First-principles data

Q: What does HSE03 give for a two-dimensional crystal of InGaTe₂ (space group P6₃mc, #186) (3 layers thick) (remark: doubtful)?
A: The IP is 4.91 eV.

Q: What does DFT (r2SCAN) give for Hf₄ZrN₅ (space group Immm, #71)?
A: The unit-cell edge length a is 3.197 angstrom, the b is 4.526 angstrom and the c-axis lattice parameter is 16.03 angstrom.

Q: What does SevenNet-0 (machine-learned potential) give for Fe₂PtPd (space group Pmmm, #47) (remark: without LO-TO splitting)?
A: The highest phonon wavenumber at q = 0 (without LO–TO splitting) is 178 cm^-1.

Q: What does r²SCAN+D3(BJ)-ATM give for HfSnSe2S2 (space group Cm) (remark: doubtful: it includes the strain energy of another functional's geometry)?
A: The formation energy per atom is -1.11 eV atom⁻¹.

Task: estimate the revTPSS result for calcite-type indium orthoborate (space group R3̄c, #167).
Answer: formation energy per atom -2.03 eV atom⁻¹

Task: estimate the rev-vdW-DF2 result for a two-dimensional crystal of silver tetrachloroaluminate (space group C2/m, #12) (1-layer slab).
Answer: electron affinity (EA) 3.46 eV

Task: estimate the PBEsol+D3(BJ) result for a (112̄0)-oriented AuCu surface (space group P6̄m2, #187) (8.6 Å thick film) (remark: doubtful: it includes the strain energy of another functional's geometry).
Answer: specific surface energy 2.32 J/m2

Task: estimate the DFT (r2SCAN) result for a (010)-oriented NaY₂ScS₄ surface (space group C2/m, #12) (5.8 Å thick film).
Answer: vacuum work function 2.56 eV

Task: estimate the DFT (r2SCAN) result for the (100) surface of Sr4PdPb (space group Pmn21) (10.7 Å film).
Answer: vacuum work function 2.57 eV

Q: What does DFT (LDA) give for a neutral Sc vacancy in ScAlO3 (space group R-3) (40-atom cell)?
A: The total magnetization of the cell is 2.999 Bohr magnetons and the maximum site-projected spin moment is 0.330 Bohr magnetons.

Q: What does DFT (LDA) give for a two-dimensional crystal of thallium(I) iodide (space group Cmcm, #63) (4 layers thick)?
A: The IP is 5.33 eV.
In experiments on TlI (Cmcm), the ionisation energy is 5.6 eV (p-type).

Q: What does PBE+U give for neutral lithium in an interstitial position in tetragonal PTO (supercell size: 30 atoms)?
A: The theoretical widest band gap in the vicinity of the Fermi level is 2.176 eV and the theoretical occupied-unoccupied gap is 0.000 eV.